DFT results

Calculations on the reaction H2O(g) → OH* + H* (dissociative adsorption) at the two atoms of the upper terrace's last dimer (bare Si and bare Si) on otherwise hydrogen-terminated Si(001) 2x1 surface with rebonded SB-type steps (4.73 nm² simulation cell) with transition-state theory on RPBE//r2SCAN+rVV10 (remark: r2SCAN+rVV10 missed its lab check on barriers) yield a log10 of the rate of crossing the barrier in s⁻¹ (from the gas at 1 Torr, per free site, 400 °C) of 3.2, a log10 of the rate of crossing the barrier in s⁻¹ (from the gas at 1 Torr, per free site, 600 °C) of 3.0, a log10 of the rate of crossing the barrier in s⁻¹ (from the gas at 1 Torr, per free site, 800 °C) of 2.9, a log10 of the rate of crossing the barrier in s⁻¹ (from the gas at 1 Torr, per free site, 1000 °C) of 2.9 and a log10 of the rate constant of crossing the barrier in s⁻¹ (from the adsorbed state, 400 °C) of 11.9. With HSE06-D3//r2SCAN+rVV10, we obtain for dicobalt hexacarbonyl tert-butylacetylene adsorbed on α-cristobalite SiO2(101) with 4.9 Si-CH3 per nm² (coverage 0.61 per nm², intact) (remark: not checked against measurements) an adsorption energy (negative if bound) of -0.64 eV.